DFT results

1. V8Ga (space group C2/m): r²SCAN shear modulus μ 55 GPa, E-modulus 147 GPa